Simulation summary

## MgSnSi2O6 (space group C2/c), (001) surface, 10.3 Å film
SevenNet-l3i5 (machine-learned potential) results
specific surface energy: 0.62 J/m^2

## MoBaSbO6(11-20) surface (space group P312), d_slab = 10.8 Å
r2SCAN-L results
remark: doubtful: it includes the strain energy of another functional's geometry
specific surface energy: 0.55 J/m^2

## Au3Pt(100) surface (space group I4/mmm), d_slab = 10.3 Å
GGA-PBEsol results
specific surface energy: 1.47 J/m^2

## Al3InP2Sb2(11-20) surface (space group P3m1), d_slab = 4.2 Å
SevenNet-l3i5 (machine-learned potential) results
specific surface energy: 0.47 J/m^2

## ScGaAl2O6 (space group P-3m1), (10-10) surface, 8.2 Å film
PET-MAD-S 1.6 (machine-learned potential) results
specific surface energy: 1.31 J/m^2

## Al2S3(100) surface (space group C2/m), d_slab = 7.4 Å
TM results
remark: doubtful: it includes the strain energy of another functional's geometry
specific surface energy: 0.31 J/m^2

## MoP2(100) surface (space group Cmc21), d_slab = 6.2 Å
HISS results
remark: doubtful: it includes the strain energy of another functional's geometry
specific surface energy: 2.73 J/m^2

## LaCO (space group C2/m), (010) surface, 7.9 Å film
GGA-PBEsol results
specific surface energy: 0.86 J/m^2

## CdPb3S2Se2(10-10) surface (space group R-3m), d_slab = 3.6 Å
GGA-PBEsol results
specific surface energy: 0.44 J/m^2

## Hg2U(11-20) surface (space group P6/mmm), d_slab = 7.6 Å
r²SCAN results
remark: doubtful: it includes the strain energy of another functional's geometry
specific surface energy: 0.93 J/m^2

## InAgSe2(11-20) surface (space group R3m), d_slab = 4.3 Å
MACE-MPA-0 (machine-learned potential) results
specific surface energy: 0.18 J/m^2

## AlCuCo(100) surface (space group P21/m), d_slab = 11.5 Å
GGA-PBEsol results
specific surface energy: 1.92 J/m^2

## LaSe2(001) surface (space group P21/c), d_slab = 12.6 Å
DFT-LDA results
remark: doubtful: it includes the strain energy of another functional's geometry
specific surface energy: 0.88 J/m^2

## FeSrO6I(11-20) surface (space group P312), d_slab = 10.4 Å
r2SCAN+rVV10 results
remark: not the ground state; doubtful: it includes the strain energy of another functional's geometry
specific surface energy: 1.07 J/m^2

## Pd5AgSn3 (space group P63/mcm), (11-20) surface, 7.9 Å film
HSE12s results
remark: doubtful: it includes the strain energy of another functional's geometry
specific surface energy: 1.19 J/m^2

## RuTa2Sc(010) surface (space group Immm), d_slab = 4.5 Å
PET-OMat-S (machine-learned potential) results
specific surface energy: 1.91 J/m^2